Formula  Case  Theory  Remark  E_onset(with defect) − E_onset(without defect) for the same atom's O K-edge absorption [eV]  O K-edge absorption centroid shift relative to the same atom without the defect [eV]
low-density non-crystalline InGaZnO₄ (mass density 5.24 g/cm³)  O atom (neighbours Ga at 1.92 Å (which has 4 O), Ga at 1.94 Å (4 O), Zn at 2.00 Å (3 O), Zn at 2.34 Å (4 O); 2.68 Å from the defect) at an O vacancy (charge 0; the missing O was bonded to 2 In and 2 Zn; nearest metals In at 1.7 Å, Zn at 1.9 Å, In at 2.1 Å, Zn at 2.1 Å and Ga at 3.4 Å)  r²SCAN with a full core hole  such values missed their lab check; a learned potential made the glass  -0.15  -0.25